Calculated properties

When rhombohedral CuInO<sub>3</sub> (space group R3m, No. 160) is calculated with r2SCAN+D4, the average volume per atom is 11.2 Å3/atom. We ran rev-vdW-DF2 on a (10-11) thin film of W<sub>3</sub>Te<sub>4</sub> (approximately 14 Å thick) and found that its workfunction is 4.80 eV. When hexagonal Ti<sub>3</sub>Co<sub>2</sub>Al<sub>3</sub> (space group P-62m, No. 189) is calculated with EAM (force field) (remark: doubtful: it relaxed to a cell whose proportions differ from the given one's by over 8%), the average volume per atom is 16.3 Å3/atom. We ran PET-OMat-S (machine-learned potential) on orthorhombic Pd<sub>5</sub>Ni<sub>4</sub> (space group Immm, No. 71) and found that its ΔH<sub>f</sub> is 0.02 eV/atom.